DFT results

r2SCAN+rVV10 run on GaInRb₃P₃ (P6̄, no. 174) finished: D_calc = 3.62 g/cm^3, atomization energy per atom = 2.81 eV per atom
r2SCAN+rVV10 run on CsSnH2F3 (C2/m) finished: D_calc = 4.30 g/cm^3, energy relative to competing phases = 127 meV/atom, atomization energy per atom = 3.50 eV per atom
HSE06 hybrid DFT run on AuAgK₂Te₂ (P2/m, no. 10) finished: calculated band-gap energy = 1.5 eV
r2SCAN meta-GGA run on CuTaB₄ (P6/mmm, no. 191) finished: net spin moment = 0.0 μB per atom
r2SCAN+rVV10 run on MoSi₂P₄ (P6₃/mmc, no. 194) finished: net spin moment = 0.0 μB per atom
r2SCAN meta-GGA run on ReBO₄ (I4₁/amd, no. 141) finished: formation energy = -1.7 eV per atom
r2SCAN+rVV10 run on TlI-type SnS finished: electron band mass = 0.22 mₑ; vs expt.: SnS (Pnma): electron mass = 0.45 m_e (density-of-states, approximate)
r2SCAN meta-GGA run on CsNbMoO6 (Cc) (remark: without LO-TO splitting) finished: highest-frequency Γ mode without LO–TO splitting = 946 cm-1
r2SCAN, of the electrons alone, at long wavelengths run on BaSnS2 (P21/c) finished: linear birefringence = 0.112, optical index n = 2.546
r2SCAN meta-GGA run on FeB-type ZrGe finished: atomic volume = 19 Å^3/atom
r2SCAN meta-GGA run on MnLiSb (F4̄3m, no. 216) finished: net spin moment = 0.0 μB per atom
r2SCAN+rVV10 run on TiCdCu₂Se₄ (I4̄2m, no. 121) finished: D_calc = 5.46 g/cm^3, energy relative to competing phases = 79 meV/atom, atomization energy per atom = 3.84 eV per atom
r2SCAN+rVV10 run on Rh₂BaSb₂ (I4/mmm, no. 139) finished: atomic volume = 24 Å^3/atom
r2SCAN+rVV10 run on MgCs₂GeCl₆ (Fm3̄m, no. 225) finished: net spin moment = 0.0 μB per atom
r2SCAN+rVV10, averaged at 300 K run on GaCsTe₂ (I4̄m2, no. 119) finished: average hole effective mass = 0.89 mₑ
DFT (PBE) run on Cu₄NaS₃ (Cmcm, no. 63) finished: calculated band-gap energy = 0.0 eV